Computed values

Calculations on tetragonal CdSnP2(110) with a tetragonal AlInP2(112) [zincblende (110)] overlayer, fit 3 with r2SCAN+rVV10 yield a work of separation of 1.76 J/m², a shortest distance across of 2.36 Å and an interface dipole of 0.00 eV.